Calculated properties

[rev-vdW-DF2] CAsOF7 in P21/c: volume = 14.1 Å3/atom
[Boltzmann equation in PET-MAD, on a structure that the potential relaxed and DFT didn't] HgGa2SnP4 in I-42m, temperature: 300, grain: 50: orientationally averaged κ_ph at T = 300 K from the BTE with MLIP force constants = 10.03 W m⁻¹ K⁻¹, κ_L along the highest-κ_L direction (BTE, MLIP, 300 K) = 10.94 W m⁻¹ K⁻¹, lattice thermal conductivity along the least conductive direction at 300 K (BTE, machine-learned potential) = 8.21 W m⁻¹ K⁻¹, κ_L anisotropy (max/min) at 300 K from the phonon BTE with an ML potential = 1.33, mean phonon thermal conductivity κ_ph at 300 K for isotopically pure material (Boltzmann transport, machine-learned force field) = 10.48 W m⁻¹ K⁻¹, mode-averaged relative phonon linewidth ⟨Γ/ω⟩ (MLFF + BTE, 300 K) = 0.61 %
[DFT (r2SCAN)] scandium orthoborate in C2/c, monoclinic: net magnetization = 0.00 μB per atom
[DFT (r2SCAN)] Bi2SnSr in P4/mmm, tetragonal: bulk modulus B_0 = 44 GPa
[r2SCAN+rVV10] PtTe5 in P-3m1, trigonal: ΔE_f = -0.15 eV atom⁻¹
[r2SCAN+U] YNi4In3O14 in R-3m: ΔE_f = -1.52 eV atom⁻¹
[hybrid DFT (HSE06)] SnIn3MgP5 in P1, triclinic: theoretical band gap E_g = 1.69 eV
[G0W0@r2SCAN] cristobalite-type phosphoryl nitride in I212121, orthorhombic: theoretical G0W0+SOC direct band gap = 8.58 eV, theoretical E_g,dir − E_g (G0W0+SOC) = 0.52 eV
[DFT (r2SCAN)] beryllium selenate in I-4, tetragonal: shear modulus = 29 GPa, E = 68 GPa
[DFT (r2SCAN)] Sc2N4Te in Fd-3m: bulk modulus B_0 = 190 GPa
[DFT (PBEsol)] CaCu2Al in Pna21: net magnetization = 0.00 μB per atom
[DFT (r2SCAN)] Cs2Au5In8 in P-3m1: volume = 29.8 Å3/atom
[DFT (PBEsol)] BiSnHg2Ra4 in P4/mmm, tetragonal: crystal density = 8.70 g cm⁻³, DOS at E_F = 0.58 per eV per atom
[DFT (r2SCAN)] Nd3Dy3Pb2C2 in R-3m, (11-23) surface: surface formation energy = 1.21 J/m^2
[DFT (r2SCAN)] Ca2YSiO in Pnma: net magnetization = 0.00 μB per atom
[r2SCAN, quasi-harmonic to first order] ZnAg4 in I4/m, tetragonal: mean linear thermal expansion coefficient at 300 K from r2SCAN = 21.6 10⁻⁶/K, r2SCAN-calculated mean Grüneisen constant at 300 K = 2.71, r2SCAN thermal pressure coefficient at 300 K = 6.59 MPa/K